Simulation summary

| compound | space group | system | method | remark | mean density of states in a window of roughly ±0.4 eV centred on EF [states/eV per atom] |
|---|---|---|---|---|---|
| lithium indium telluride | P4/mmm | neutral Te vacancy (next to 2 In and 4 Li), 32 atoms per supercell | DFT-PBE | doubtful | 0.365 |